- adsorbate-free Cu (100) facet, Si atom (in Cl5Si2; bonded to 2 Cl and Si, and to 2 Cu of the surface) of reacted Si2Cl6 (split into Cl5Si2 (on Cu) and Cl (on Cu)), adsorbed at a surface density of 0.99 × 10¹⁴ per cm²: r²SCAN+rVV10 (remark: other products may be lower) shortest bond length Si-Cl 2.09 Å, longest bond length Si-Cl 2.17 Å, bond length Si-Si 2.38 Å, shortest bond length Si-Cu (to the surface) 2.32 Å, longest bond length Si-Cu (to the surface) 2.40 Å, height above the adsorbate-free surface's top heavy atom 2.0 Å